DFT results

- RbSb<sub>2</sub>(PO<sub>4</sub>)(SO<sub>4</sub>)<sub>2</sub> in P-1: r2SCAN meta-GGA total magnetic moment per atom 0.00 μB/atom